When Sc2(CN2)3 (R-3c) is calculated with the study of doping limits (r2SCAN+rVV10, against HSE06's band edges), the n-type pinning energy below the CBM is 0.69 eV, the p-type pinning level E_pin − E_VBM is 1.82 eV and the larger of the n-type and p-type doping limits is 1.82 eV. When Ca4Ta2O9 (P-3c1) is calculated with the study of doping limits (r2SCAN, against HSE06's band edges), the n-type pinning energy below the CBM is 1.13 eV and the p-type pinning level E_pin − E_VBM is 1.55 eV. When LiGa(CO3)2 (R-3) is calculated with the study of doping limits (r2SCAN+rVV10, against HSE06's band edges), the n-type pinning energy below the CBM is 1.58 eV and the p-type pinning level E_pin − E_VBM is 1.51 eV. When Ag2SiTe2Se (Cmc21) is calculated with the study of doping limits (r2SCAN+rVV10, against HSE06's band edges), the n-type pinning energy below the CBM is 0.73 eV and the p-type pinning level E_pin − E_VBM is -0.08 eV. When Ba3Sr3Sb2N2 (P63/mmc) is calculated with the study of doping limits (r2SCAN, against HSE06's band edges), the n-type pinning energy below the CBM is -0.297 eV and the p-type pinning level E_pin − E_VBM is 0.24 eV. We ran the study of doping limits (r2SCAN, against HSE06's band edges) on CdZnTeSe (R3m) and found that its n-type pinning energy below the CBM is -0.47 eV and its p-type pinning level E_pin − E_VBM is -0.37 eV. We ran the study of doping limits (r2SCAN, against HSE06's band edges) on Zn2SiO4-III (Pnma) and found that its n-type pinning energy below the CBM is -0.53 eV and its p-type pinning level E_pin − E_VBM is 1.55 eV. When RbLiMoO4 (Cc) is calculated with the study of doping limits (r2SCAN+rVV10, against HSE06's band edges), the n-type pinning energy below the CBM is 0.88 eV. When CdInBr3 (Pnma) is calculated with the study of doping limits (r2SCAN+rVV10, against HSE06's band edges), the n-type pinning energy below the CBM is 1.06 eV. We ran the study of doping limits (r2SCAN, against HSE06's band edges) on Y2MoO6 (C2/c) and found that its n-type pinning energy below the CBM is -0.044 eV and its p-type pinning level E_pin − E_VBM is 1.27 eV. When LaMg2ZnP3 (P63/mmc) is calculated with the study of doping limits (r2SCAN, against HSE06's band edges), the n-type pinning energy below the CBM is -0.40 eV and the p-type pinning level E_pin − E_VBM is 0.27 eV. When Na2O (Fm-3m) is calculated with the study of doping limits (r2SCAN, against HSE06's band edges), the n-type pinning energy below the CBM is -0.30 eV and the p-type pinning level E_pin − E_VBM is 0.03 eV. We ran the study of doping limits (r2SCAN, against HSE06's band edges) on Al10Si2O19 (Cmc21) and found that its n-type pinning energy below the CBM is 2.45 eV. When chalcopyrite MgSnSb2 is calculated with the study of doping limits (r2SCAN+rVV10, against HSE06's band edges), the n-type pinning energy below the CBM is 0.02 eV and the p-type pinning level E_pin − E_VBM is 0.14 eV. When Ba3P4 (Fdd2) is calculated with the study of doping limits (r2SCAN+rVV10, against HSE06's band edges), the n-type pinning energy below the CBM is -0.56 eV, the p-type pinning level E_pin − E_VBM is -0.28 eV and the larger of the n-type and p-type doping limits is -0.28 eV. We ran the study of doping limits (r2SCAN+rVV10, against HSE06's band edges) on orthorhombic MgSiN2 and found that its n-type pinning energy below the CBM is 0.84 eV, its p-type pinning level E_pin − E_VBM is 0.64 eV and its larger of the n-type and p-type doping limits is 0.84 eV. We ran the study of doping limits (r2SCAN+rVV10, against HSE06's band edges) on Cd3Te2Se (Cc) and found that its n-type pinning energy below the CBM is -0.508 eV and its p-type pinning level E_pin − E_VBM is -0.19 eV. When YScO3 (Ibca) is calculated with the study of doping limits (r2SCAN, against HSE06's band edges), the n-type pinning energy below the CBM is -0.03 eV. When MgHg2CdSe4 (I-42m) is calculated with the study of doping limits (r2SCAN+rVV10, against HSE06's band edges), the n-type pinning energy below the CBM is -0.43 eV and the p-type pinning level E_pin − E_VBM is 0.18 eV. When PbZrO4 (I41/a) is calculated with the study of doping limits (r2SCAN, against HSE06's band edges), the n-type pinning energy below the CBM is 0.55 eV and the p-type pinning level E_pin − E_VBM is 1.44 eV. We ran the study of doping limits (r2SCAN, against HSE06's band edges) on Na2CeO3 (C2/c) and found that its n-type pinning energy below the CBM is 0.11 eV and its p-type pinning level E_pin − E_VBM is 1.36 eV. We ran the study of doping limits (r2SCAN+rVV10, against HSE06's band edges) on Cu2HgSnSe2S2 (C2) and found that its n-type pinning energy below the CBM is 0.048 eV and its p-type pinning level E_pin − E_VBM is -0.01 eV. We ran the study of doping limits (r2SCAN, against HSE06's band edges) on chalcopyrite CuGaSe2 and found that its n-type pinning energy below the CBM is 0.43 eV and its p-type pinning level E_pin − E_VBM is -0.33 eV. When Na2CdSiO4 (I-42m) is calculated with the study of doping limits (r2SCAN, against HSE06's band edges), the n-type pinning energy below the CBM is 0.08 eV and the p-type pinning level E_pin − E_VBM is 1.38 eV. When AlSiTe (R-3m) is calculated with the study of doping limits (r2SCAN+rVV10, against HSE06's band edges), the n-type pinning energy below the CBM is 0.38 eV and the p-type pinning level E_pin − E_VBM is -0.63 eV. We ran the study of doping limits (r2SCAN+rVV10, against HSE06's band edges) on NASICON-type PbTi4(PO4)6 and found that its n-type pinning energy below the CBM is 0.37 eV. When Sr2Cu2ZnO2S2 (I4/mmm) is calculated with the study of doping limits (r2SCAN, against HSE06's band edges), the n-type pinning energy below the CBM is 1.51 eV, the p-type pinning level E_pin − E_VBM is 0.32 eV and the lower of the n-type and p-type doping limits is 0.32 eV. We ran the study of doping limits (r2SCAN, against HSE06's band edges) on K2SnCl6 (P21/c) and found that its n-type pinning energy below the CBM is 0.27 eV. We ran the study of doping limits (r2SCAN, against HSE06's band edges) on SbB3O6 (C2) and found that its n-type pinning energy below the CBM is 1.14 eV and its p-type pinning level E_pin − E_VBM is 0.66 eV. When defect chalcopyrite HgGa2S4 is calculated with the study of doping limits (r2SCAN+rVV10, against HSE06's band edges), the n-type pinning energy below the CBM is 0.26 eV. When Ga2SiTe (I-42d) is calculated with the study of doping limits (r2SCAN+rVV10, against HSE06's band edges), the n-type pinning energy below the CBM is 0.476 eV and the p-type pinning level E_pin − E_VBM is 0.05 eV. We ran the study of doping limits (r2SCAN+rVV10, against HSE06's band edges) on CaAs (P-62m) and found that its n-type pinning energy below the CBM is -0.35 eV.